Calculated properties

An ordered monolayer of the sulfonic acid C10H5F17O3S (R-SO3H → RSO3* + H*, R = 1H,1H,2H,2H-perfluorodecyl, H* on a surface anion) on pristine (111) face of Cu2O (3.23 molecules per nm², 1 per cell) was studied in r2SCAN+rVV10 on rev-vdW-DF2 geometries (remark: not checked against measurements; a non-stoichiometric surface may be more stable; includes a rearrangement of the surface), where its reaction energy per molecule (from the uncoated surface and the gas, negative if favourable) equals -3.25 eV. Within CCSD(T)//PBE0-D3(BJ), the gas-phase reaction Zn(acac)2(NH2Me) → Zn(acac)2 + MeNH2 (acac: acetylacetonato) (remark: not checked against measurements) is found to have a bond dissociation enthalpy at 298 K of 52.7 kJ/mol.